{"compound": "bare Mo(110) versus amorphous HfO2 with 6.7 OH per nm²", "system": "initial uptake of tetrakis(dimethylamido)hafnium after the inhibitor pyridine (100 Pa; a layer with a one-molecule gap in each cell wherever it stays), precursor at 10 Pa", "method": "transition-state theory on optB88-vdW//r²SCAN+rVV10 (no better than guessing on published processes)", "remark": "r2SCAN+rVV10 missed its lab check on sticking probabilities; first steps on ideal surfaces, not a film's selectivity; one patch of a glass that a learned potential made; this approach missed its lab check on selectivity; uptake on Mo(110) may be too high", "log10 of the uptake rate on Mo(110) over that on HfO2 (150 °C)": -10.4, "log10 of the uptake rate on Mo(110) over that on HfO2 (250 °C)": -10.4, "log10 of the uptake rate on Mo(110) over that on HfO2 (350 °C)": -10.3}